Simulation summary

r2SCAN gives Co2TiGa (Fm-3m) (remark: without LO-TO splitting) a highest-frequency Γ mode without LO–TO splitting of 290 cm^-1.